KSr2O6I in R-3 (+1.5% biaxial strain in the (11-20) plane, other dimensions held) was studied in r²SCAN+D3(BJ), where its direction-averaged optical dielectric constant equals 3.043 and its static refractive index n(0) averaged over directions equals 1.744.